Simulation summary

We ran r2SCAN+U on Mg2NiSbO6 (space group P21/m) and found that its main component V_zz of the EFG tensor at Ni is 3.00 ×10²¹ V/m², its electric field gradient asymmetry η at the nickel nucleus is 0.85, its size of the Ni NMR quadrupolar coupling C_Q is 11.8 MHz, its highest NQR transition frequency for Ni is 6.55 MHz, its main component V_zz of the EFG tensor at Sb is 14.2 ×10²¹ V/m² and its electric field gradient asymmetry η at the antimony nucleus is 0.44.
We ran r2SCAN on Ti2PdAl (space group P4/mmm) and found that its volume per atom is 15.7 Å3/atom.
We ran r2SCAN shifted to the HSE06 gap on Pu2Li2KO7 (space group C2/m, monoclinic) and found that its static refractive index n(0) is 2.24, its optical dielectric constant is 5.03, its index of refraction at 589 nm is 2.56, its static electronic birefringence is 0.140, its 589 nm birefringence is 0.624 and its photon energy hν at the 1 per micron onset of direct absorption is 2.27 eV.
We ran r2SCAN on Fe6Al2B (space group Fm-3m) and found that its magnetization is 1.59 T and its spin polarization at E_F is -62 %.
When Rb2NpBr2Cl4 (space group I4/mmm) is calculated with r2SCAN+rVV10, the ΔE_hull is 7 meV atom⁻¹, the E_coh is 3.82 eV/atom, the theoretical density is 4.11 g/cm³ and the DFT+SOC formation energy is -2.172 eV/atom.
When Mg7Sn (space group P-6m2) is calculated with r2SCAN, the density of states at the Fermi level is 0.43 per eV per atom.
When LaSr2F8 (space group Immm, orthorhombic) is calculated with r2SCAN shifted to the HSE06 gap, the n (E ∥ a, λ = 589 nm) is 1.57, the real part of the refractive index for E ∥ b at 589 nm is 2.64 and the refractive index along the c axis at 589 nm is 1.76.
When Ir9RuCo2 (space group P4/mmm, tetragonal) is calculated with r2SCAN, the average Bader volume per Co atom is 9.3 Å³, the average Bader volume per Ru atom is 12.2 Å³ and the average Bader volume per Ir atom is 14.8 Å³.